{"formula": "Ti6PdAg", "sg": "Pm-3", "xc": "optPBE-vdW", "formation energy per atom [eV/atom]": -0.2}
{"formula": "FeCo2NiN", "sg": "P4/mmm", "xc": "TM", "V/N [A^3/atom]": 10}
{"formula": "SrAlPd2Ga", "sg": "I-4m2", "xc": "PET-OMAD-S (machine-learned potential)", "lowest optical phonon frequency at Γ (imaginary shown as negative) [1/cm]": 96.96}
{"formula": "In2Ga2PAs3", "sg": "R3m", "case": "at 4 GPa", "xc": "HSEsol", "calculated band-gap energy [eV]": 0.8}